Simulation summary

## CH₂C/Ti₅Si₃(0001) with mixed Si/Ti termination
RPBE//rev-vdW-DF2 results
remark: the same calculation in rev-vdW-DF2 missed its lab check; the program warned about an electronic state; an adsorbed atom has sunk below the surface
energy of formation from CH₄(g) and H₂(g): 2.45 eV

## aqueous cleavage of the Si-H bond in SiH(NH₂)₂-H (cluster model of H-rich nitride or polysilazane) by OH⁻, 3 extra explicit H2O, [etchant] = 1 M, associative pathway
ωB97M-V/SMD//B3LYP-D4 results
remark: this method missed its lab check
free energy of activation ΔG_act (25 °C, max. rise from reactants or any prior minimum): 58.1 kJ/mol
log10 of the pseudo-first-order Eyring rate constant per bond in s⁻¹ at 25 °C and 1 mol/L etchant: 2.6
log10 of the dilute-limit bimolecular TST rate constant per bond in M⁻¹ s⁻¹ at 25 °C: 2.6

## rock-salt MgO, F_O-Sc_Mg complex, charge +1, spin 1/2, about C2v symmetry, nucleus: O with 5 Mg at 2.04 to 2.13 Å and 1 Sc at 2.20 Å, 2.2 Å from the atom with the most spin, mean of 2 alike
HSE06 hybrid DFT results
isotropic part of the ¹⁷O hyperfine tensor: 0.33 MHz
uniaxial hyperfine constant b of the oxygen-17 nucleus (A∥ = a + 2b): -4.78 MHz
eQV_zz/h at the ¹⁷O nucleus: -0.49 MHz
η: 0.20
Voronoi spin population of the atom: 0.042 electrons
p-orbital spin population in the atom's PAW sphere: 0.012 electrons

## reaction of H₃O⁺(aq) with the GeO₂ model cluster Ge(OH)₃-OGe(OH)₃ that hydrolyzes the Ge–O bond, 6 additional explicit water molecules, 1 M etchant, associative pathway, not the lowest path found
ωB97M-V/C-PCM//B3LYP-D4 results
remark: this method missed its lab check; probably too high, as the hydronium must stay beside the bond
free energy of activation ΔG_act (25 °C, max. rise from reactants or any prior minimum): 85.1 kJ/mol

## amorphous La2Si2O7, one Kr atom, at one cell's bottleneck, in a ring of 5 La, 1 Si and 6 O atoms, centred 1.79 Å from the nearest atom of the undisturbed glass, closest contact Kr to O 2.61 Å
r²SCAN+rVV10 results
remark: a learned potential made the glass; bonds of the glass change; the energy may include a settling of the glass; a lower path may be missing
jump length across the barrier: 1.4 angstrom
greatest start-to-end displacement of an atom of the glass matrix in the activated hop: 1.4 angstrom
energy barrier for that single jump from its higher-energy side at coarser settings: 0.12 eV
hopping barrier for that one jump from its deeper minimum, using coarser settings: 0.16 eV

## amorphous Ga-Zn mixed oxide with a molar Ga-to-Zn ratio of 1:2, Ga atom (neighbours O at 1.84, 1.88 and 1.91 Å; H at 1.54 Å; nearest metal Zn at 2.79 Å; 1.54 Å from the defect) at an O vacancy holding one H (charge -1; as H on metal; the missing O was bonded to 3 Ga; nearest metals Ga at 1.5 Å, Ga at 1.9 Å, Ga at 2.0 Å, Zn at 2.5 Å and Zn at 3.4 Å)
HSE06 on r²SCAN geometries results
remark: such values missed their lab check; a learned potential made the glass; it may ionize in a larger cell; metals trap two of the electrons, and in HSE06 such forms are almost never as stable as charge +1
C_Q (e²qQ/h) of ⁷¹Ga: -29.0 MHz
quadrupole asymmetry parameter η: 0.20

## HfO2 (space group Pca21), Al on Hf's site next to a vacancy of O, charge 0, spin 1/2, on the O site with 4 Hf at a mean 2.18 Å, about C1 symmetry, nucleus: Al with 6 O at 1.91 to 2.12 Å, part of the defect, 3.77 Å from the atom with the most spin
HSE06 hybrid DFT results
remark: the electron may be partly the host's own; the isotropic part lacks core polarization
smallest-magnitude principal value of the ²⁷Al hyperfine tensor: 0.02 MHz
intermediate-magnitude principal component of A(²⁷Al): -1.10 MHz
aluminum-27 A-tensor principal value with the largest magnitude: -1.20 MHz

## the reaction Ir(Me-amd)(CO)2* → Ir(CH3NC(CH3)NCH2)(CO)2* + H* on Ir(111) precovered with 5.6 CO per nm², 1.61 nm² cell, Me-amd: N,N'-dimethylacetamidinate
optB88-vdW//rev-vdW-DF2 results
remark: the same calculation in rev-vdW-DF2 missed its lab check on clean surfaces' barriers; any barrier to entering the layer is left out
E_TS − E(gas-phase reactant): -1.59 eV

## amorphous In2O3, In atom (neighbours O at 2.06, 2.10, 2.16, 2.16 and 2.31 Å; nearest metal In at 3.13 Å; 2.87 Å from the defect) at interstitial H (charge +1; as a hydroxyl; nearest metals In at 2.6 Å, In at 2.7 Å, In at 2.8 Å, In at 2.9 Å and In at 2.9 Å)
r2SCAN meta-GGA results
remark: not checked against measurements; a learned potential made the glass; without the cell's charged background, about 0.2 eV higher per unit of positive charge; with the core hole its sign may differ
In 1s XPS binding energy shift (initial-state approximation) referenced to the mean of all In sites in the defect-free film: 0.23 eV
initial-state In 1s core-level binding energy shift relative to the same atom in the defect-free structure: 0.40 eV

## one-layer AlGaSSe₂ sheet isostructural with α-In₂Se₃, atomic layers Se-Al-S-Ga-Se counted from the bottom, polar form = fourfold metal below, reversed form = fourfold metal above, evaluated at the polar form's lattice
r2SCAN meta-GGA results
remark: not checked against measurements; the polar form is unstable
relative energy with respect to the polar structure: -303.40 meV per 5-atom cell
V(top vacuum) − V(bottom vacuum): 1.940 V

## Si dangling bond (back-bonded to two Ge and one O) near the HfO₂/SiO₂/Si₀.₇₅Ge₀.₂₅(001) interface with Si₀.₇₅Ge₀.₂₅ strained to Si, 0.4 Å into the Si0.75Ge0.25 from interface 4, the lower (001) face of Si0.75Ge0.25 against SiO2, total charge 0, reaction: Si• + H2 → Si-H + H
HSE06 hybrid DFT results
remark: one path at one site in one model; this method missed its lab check
reaction energy at infinite separation of reactants and products: 0.89 eV

## wurtzite AlN (space group P63mc), Zr on Al's site next to a vacancy of Al, charge +1, spin 3/2, about Cs symmetry, nucleus: Zr with 5 N at 1.96 to 2.93 Å, part of the defect, 4.45 Å from the atom with the most spin
HSE06 hybrid DFT results
remark: the ground state is unsure; the isotropic part is numerically unsure by about 3 MHz; the isotropic part lacks core polarization
smallest-magnitude principal value of the ⁹¹Zr hyperfine tensor: 0.80 MHz
A(⁹¹Zr) principal value (middle in magnitude): 1.58 MHz
zirconium-91 principal hyperfine coupling (largest in magnitude): 1.78 MHz

## one Au interstitial in FSG (SiOF) with 7% F, net charge -1, Fermi energy at midgap, cell average over ground-state sites
HSE06 on r²SCAN geometries results
remark: not checked against measurements; the glass is a bond-switching model
solution energy with a gas-phase Au atom as reference: 1.48 eV

## Al₂Ti (space group Cmmm), Oᵢ-V_Al complex, V_Al on the 2b site, cell setting with a < b
DFT (PBEsol) results
remark: not checked against measurements
defect formation energy relative to the lowest-energy O site at the Al-rich limit where a native defect becomes spontaneous: 1.29 eV
defect formation energy relative to the lowest-energy O site at the Ti-rich limit where a native defect becomes spontaneous: 0.55 eV
formation energy relative to the most stable O site, at the midpoint of the chemical potential range: 0.92 eV

## 5-layer stack of H-MoTe2 in AbA BcB CaC AbA CaC stacking, site letters run upward through the stack, cations lowercase and anions uppercase
DFT-LDA results
remark: not checked against measurements
change in average atomic-site electrostatic potential from layer 1 to layer 2 (numbered from the bottom up): -54.8 mV
change in average atomic-site electrostatic potential from layer 2 to layer 3 (numbered from the bottom up): -69.6 mV
change in average atomic-site electrostatic potential from layer 3 to layer 4 (numbered from the bottom up): -63.0 mV
change in average atomic-site electrostatic potential from layer 4 to layer 5 (numbered from the bottom up): 48.7 mV

## AuAl₂ (space group Fm3̄m), Br bound to the Al vacancy, Br adjacent to 4 Au and 6 Al
r2SCAN meta-GGA results
remark: rough, from a coarse k-mesh
V_rel: 11.8 Å3

## diffusion of the pair of substitutional Sb and a vacancy on Si sites in bulk fluorite CoSi2
RPBE results
remark: not checked against measurements
activation energy for migration: 1.55 eV

## β-Si₃N₄(101̄0) (clean surface), etch step F2(g) → 2 F (each on 1 Si), with the surface's N-Si and N-Si and N-Si parted (F2 breaking its F-F bond), computational cell spanning 1.32 nm² in the surface plane
rev-vdW-DF2//r²SCAN+rVV10 results
remark: not checked against measurements
E_rxn (product minus isolated reactants): -10.92 eV

## ordered Hf₀.₅Zr₀.₅O₂ (space group Pc), Rh_Hf, polar orthorhombic phase, Hf and Zr in alternate (001) planes, charge -2, spin 1/2, about C1 symmetry, nucleus: O with 1 Hf at 2.03 Å and 2 Zr at 2.03 to 2.12 Å, 2.83 Å from the atom with the most spin
HSE06 hybrid DFT results
p-orbital spin population in the atom's PAW sphere: 0.006 electrons

## amorphous Ga-Zn oxide (Ga:Zn = 2:1), Ga atom (bonded to 4 O; 2.97 Å from the defect) at an O vacancy holding one H (charge +1; as H on metal; the missing O was bonded to 2 Ga and 1 Zn; nearest metals Ga at 1.7 Å, Zn at 1.8 Å, Ga at 3.0 Å, Zn at 3.3 Å and Ga at 3.5 Å)
r2SCAN meta-GGA results
remark: not checked against measurements; a learned potential made the glass; without the cell's charged background, about 0.2 eV higher per unit of positive charge; with the core hole its sign may differ
Ga 1s XPS binding energy shift (initial-state approximation) referenced to the mean of all Ga sites in the defect-free film: 0.07 eV
initial-state Ga 1s core-level binding energy shift relative to the same atom in the defect-free structure: 0.21 eV

## zinc-blende GaAs (space group F-43m), Be on Ga's site next to interstitial Li, in its lowest form at each charge
r2SCAN meta-GGA results
relaxation volume in charge state 0: -5.4 Å3
biaxial strain coefficient of the formation energy, (001) plane, tensile strain positive, charge state q = 0: 28 meV/%
minimum ∂E_form/∂ε over orientations, uniaxial tension along [110] with lateral relaxation, charge state 0: 11 meV/%
strain sensitivity of the defect formation energy under [110] uniaxial tensile stress, signed maximum over orientations (q = 0): 16 meV/%

## aqueous PAA/HF oxidation of the Si-H bond, with SiH₂(SiH₃)-H as a cluster model of silicon, 1 mol dm⁻³ preassociated etchant, 3 further water molecules treated explicitly, oxidation in one elementary step
LC-ωPBE-D3(BJ)/SMD//B3LYP-D4 results
remark: this method missed its lab check
free energy of activation ΔG_act (25 °C, max. rise from reactants or any prior minimum): 156.2 kJ/mol
decadic logarithm of the Eyring–Polanyi rate per bond in s⁻¹ at 25 °C with the pre-formed etchant complex at 1 mol dm⁻³: -14.6

## Si(001)–SiO₂ interface, Si atom (bonded to 4 Si at 2.33 to 2.35 Å; 2.6 Å from the defect's centre; 6.4 Å into the Si from the other interface) at interstitial H (charge -1; 8.9 Å into the Si from the interface) in a stack
HSE06 ΔSCF results
remark: atoms' shifts narrowly missed their lab check; one small model of the interface; the frozen core made Si's shifts 12% too large in test molecules
defect-induced shift in the Si 2p binding energy of the same atom: -0.59 eV

## amorphous SiO₂ bearing 4.1 silicon-bound CH₃ groups per square nanometer, surface Si atom (bonded to 4 O, and to F of the adsorbate; 3.3 Å below the adsorbate-free surface's top heavy atom) beside adsorbed atomic F, adsorbed at a surface density of 0.69 × 10¹⁴ per cm²
PBEsol ΔSCF on r²SCAN+rVV10 geometries results
remark: its lab check passed, but had no case like this; one small patch, and a learned potential made the glass; at best metastable, as a reacted form is lower
binding energy E_b of the silicon 2p3/2 level with respect to the vacuum level of the surface without adsorbates (calibrated to one measured line): 107.86 eV
Si 2p3/2 core-level shift with respect to the substrate line: 0.03 eV